Compound & Symmetry & Case & Functional & Remark & Result \\
\hline
AlSb & F-43m, No. 216 & Cu incorporated on the Al sublattice & r2SCAN+rVV10 with HSE06 band edges & a further charge may be stable; this method missed its lab check & lowest stable defect charge state -2 e \\
cubic Y2O3 & - & H in an interstitial position neighboring Si incorporated on the Y sublattice, C3-symmetric defect with net charge 0 & PBEsol at r2SCAN's lattice & the structure may be metastable in r2SCAN & d(Si–H) at the defect 1.471 Å \\
wurtzite-structure Al0.75Sc0.25N containing 4.17 at.% magnesium and 4.17 at.% hafnium relative to total cations & - & zero stress, one Al32Sc12Hf2Mg2N48 SQS supercell, best unconstrained minimum-energy path found for switching 48 f.u. & r2SCAN+rVV10 & - & saddle-point volume per cation site 23.22 Å³; c/a ratio at the transition state 1.525; calculated band gap Eg (at the transition state) 3.3 eV \\
reaction cyclo[CH2CH2CH2CH2CH2CH2CH2CH2]* → cyclo[CH2CH2CH2CH2CH2CH2CH2CH]* + H* on Al/Cu-terminated θ-CuAl2(101) & - & - & optB88-vdW//rev-vdW-DF2 & the same calculation in rev-vdW-DF2 missed its lab check & activation energy (Ea) relative to the adsorbed reactant state 1.61 eV; apparent activation barrier, referenced to the gas-phase reactant 0.98 eV \\
2-atom Mg cluster on the clean buckled-dimer Si(100)-p(2×2) surface & - & minimum-energy configuration found, non-reacted with the surface & r2SCAN+rVV10 & this method missed its lab check; may include a change of the surface itself & binding energy per atom relative to isolated adatoms (positive = bound) -0.07 eV; dissociation energy for loss of one atom as an isolated adatom -0.14 eV \\
rhombohedral LaAlO3 & R-3c & interstitial Zn, with the pure elements as reservoirs & hybrid DFT (HSE06) & a lower state may be missing; not checked against measurements & formation energy with the Fermi level at midgap 5.83 eV; stable charge state q at midgap EF 2 e; defect formation energy at the valence band maximum (q = +2) 0.35 eV; defect formation energy at the valence band maximum (q = +1) 4.66 eV; defect formation energy at the valence band maximum (q = 0) 9.54 eV; defect formation energy at the valence band maximum (q = -1) 14.59 eV \\
defect complex V_O + 2 H near the heterointerface of an amorphous Al2O3 film on amorphous SiO2 & - & 1.2 angstroms inside the Al2O3 (amorphous) from interface 1 & hybrid DFT (HSE06) & one site in one model; the defect moves or rebonds away from this site; a nearby site is lower; a lower state of another sort isn't counted; not checked against measurements & passivation energy gain relative to 2 free H atoms (positive = bound), for the Fermi level at EC in a-Al2O3 4.86 eV \\
amorphous In-Ga oxide (In:Ga = 2:1) & - & In atom (bonded to 5 O; 3.04 Å from the defect) at interstitial H (charge -1; as H on metal; nearest metals In at 1.7 Å, Ga at 2.6 Å, In at 2.8 Å, In at 3.0 Å and In at 3.4 Å) & LAK on r2SCAN geometries & such values missed their lab check, which had only other elements; a learned potential made the glass; usually not the lowest form at this charge; includes a lasting rearrangement of the glass & ¹¹⁵In nuclear quadrupole coupling constant (C_Q) -221 MHz \\